Within DFT-LDA, C12H4Cl4S4 (space group P21/c) is found to have a calculated band-gap energy of 1.97 eV.
Mg2ZnCdO4 (space group C2/m) was studied in rev-vdW-DF2, where its calculated band-gap energy equals 1.96 eV.
Within rVV10, triclinic C<sub>7</sub>H<sub>5</sub>Br<sub>2</sub>NO<sub>2</sub> (space group P-1) (-2% uniaxial strain along [001]) is found to have a calculated band-gap energy of 2.61 eV.
V2MoSe6 (space group P-6m2) was studied in rev-vdW-DF2, where its calculated band-gap energy equals 0.00 eV.
Experiment gives unstrained Cu3SbS4 (famatinite, I-42m) a band gap of 0.74 eV (298 K). Within GGA-PBEsol, famatinite Cu<sub>3</sub>SbS<sub>4</sub> (-1.6% uniaxial strain along [110]) is found to have a calculated band-gap energy of 0.00 eV.
Within HSE, orthorhombic InAuCuPd (space group Pmmm) is found to have a calculated band-gap energy of 0.00 eV.
tetragonal CI<sub>4</sub> (space group I-42m) (+0.8% uniaxial strain along [110]) was studied in B3LYP, where its calculated band-gap energy equals 2.37 eV.
Within PBEsol0, Ga3Al3Sb2PAs3 (space group Cm) (-1.5% uniaxial strain along [100]) is found to have a calculated band-gap energy of 1.98 eV.
Within HSE, monoclinic ordered SnZn<sub>2</sub>S<sub>0.5</sub>Se<sub>2.5</sub> (space group Cm) is found to have a calculated band-gap energy of 1.81 eV.
tetragonal ordered Sn<sub>0.125</sub>Si<sub>0.875</sub> (space group P-4m2) was studied in PBE0@PBE, where its calculated band-gap energy equals 1.41 eV.
Within DD-r²SCANH, tetragonal ordered Al<sub>2</sub>Sn<sub>0.5</sub>Si<sub>0.5</sub>Te (space group I-4) (on the lattice of Al4SnSiSe2) is found to have a calculated band-gap energy of 1.33 eV.
rhombohedral Zn<sub>3</sub>Be<sub>2</sub>S<sub>5</sub> (space group R3m) was studied in HSE, where its calculated band-gap energy equals 3.88 eV.
Cu3Co4Ru (space group Cm) was studied in HSEsol, where its calculated band-gap energy equals 0.00 eV.
ErLi2Au3 (space group P4/mmm) (on the lattice of LaLi2Au3) was studied in DFT-LDA, where its calculated band-gap energy equals 0.00 eV.
Within HSE, orthorhombic Ti<sub>4</sub>Sn<sub>3</sub>SrO<sub>12</sub> (space group Amm2) (-1% uniaxial strain along [010]) is found to have a calculated band-gap energy of 2.39 eV.
Within rVV10, triclinic C<sub>14</sub>H<sub>14</sub>N<sub>4</sub>O<sub>4</sub> (space group P-1) (+3% biaxial strain in the (100) plane) is found to have a calculated band-gap energy of 1.67 eV.